Simulation summary

We ran DFT (r2SCAN) on the (01-11) surface of Sm2O2Se (P-3m1, No. 164) (O-terminated, with Sm beneath, from the bulk band edges) (remark: 4f levels left out) and found that its electron affinity is 2.6 eV.

We ran r2SCAN with HSE06 band edges on Se incorporated on the As sublattice in CaGa2As2 (R-3m, No. 166) (at the defect's most favorable μ limit) and found that its formation energy (charge +1, Fermi level at VBM) is 1.75 eV, its formation energy (charge 0, Fermi level at VBM) is 2.13 eV and its formation energy (charge -1, Fermi level at VBM) is 2.62 eV.

When F on O's site next to Mg on Sc's site in cubic Sc2O3 (Ia-3) is calculated with hybrid DFT (HSE06) (remark: a level of F_O–Mg_Sc(-2) may be missing), the (0/2-) level relative to the valence band maximum is 5.61 eV and the (0/2-) level's depth below the conduction band minimum is 0.09 eV.

When the (100) surface of Cu3Au-type ScIr3 (terminated by half a layer of Ir, with ScIr beneath) is calculated with DFT (r2SCAN), the outward displacement of the outermost Ir atoms relative to the slab centre is -0.26 Å.